Simulation summary

r²SCAN+rVV10 gives the (1 0 1) face of BiPS<sub>4</sub> in Ibca, No. 73 a valence band maximum below the vacuum level of 6.19 eV.

r²SCAN+rVV10 predicts that HfGe in Pnma, No. 62 has a modulus of rigidity (G) of 76 GPa and a Young's modulus of 193 GPa.